Calculated properties

r2SCAN gives Eu4In2N (I41/amd, No. 141) a largest atomic magnetic moment of 6.65 μ_B, a saturation magnetic polarisation J_s of 0.00 T, a magnitude of the spin polarization at the Fermi level of 0.00 % and an energy of the lowest non-ferromagnetic order relative to the ferromagnetic state of -7 meV per magnetic atom.